According to GGA-PBE, a (100) slab of Pt₂GeSi (Pmn2₁, No. 31) (3.7 Å film) has a density of states within about 0.2 eV of the Fermi energy of 0.500 states/eV per atom.
According to GGA-PBE, ZnSiAsSb (R3m, No. 160) (remark: doubtful: it includes the strain energy of another functional's geometry) has a ΔEf of -0.05 eV/atom.
According to PBE+D3(BJ), a sheet of Bi2Sb4Te9 (C2/m) (2 layers) has a computed Eg of 0.44 eV.
At the LDA level, Si4Ge3C (P-43m) shows a density of states within about 0.4 eV of the Fermi energy of 0.079 states/eV per atom.
At the SevenNet-l3i5+D3(BJ) (machine-learned potential) level, a 2D sheet of In₃GaSe₃S (Pm, No. 6) (1 layer) shows an energy of cleavage of 0.28 J/m².
According to HSE06@PBE, a 2D sheet of CdPb₃O₄ (P4mm, No. 99) (1 layer) has a computed Eg of 2.71 eV.
At the revPBE level, the (001) surface of Ti2NbN3 (I4/mmm) (6.5 Å film) shows a WF of 2.90 eV.
According to GGA-PBEsol, a Mg-for-In substitution (site 3 of 3) in In₃GaAl₂As₆ (P3m1, No. 156) (1 in 9) has a lattice constant a of 4.121 Å, a cell parameter along the c axis of 20.62 Å, a doped-site bond distance d_avg, averaged over the 4 nearest neighbours of 2.559 Å and a lattice volume change on a per-atom basis of -0.544 %.
At the RPBE level, the neutral Pd vacancy in IrPdGe (P4/nmm, No. 129) (24-atom cell, from the pure elements) (remark: doubtful: it includes the strain energy of another functional's geometry) shows a formation energy of 0.82 eV.
According to SevenNet-l3i5 (machine-learned potential), the neutral Nb vacancy in Na₂TaNbO₆ (R3̄, No. 148) (40-atom cell, from the pure elements) has a formation energy of 16.55 eV.
At the GGA-PBEsol level, a (101̄0) slab of CdZn₂Se₃ (P6₃mc, No. 186) (10.6 Å film) shows an ionization potential (IP) of 5.56 eV.
At the GGA-PBEsol level, a (010) slab of TaNbW₂Si₈ (Cmm2, No. 35) (8.0 Å film) shows a density of states within about 0.2 eV of the Fermi energy of 0.508 states/eV per atom.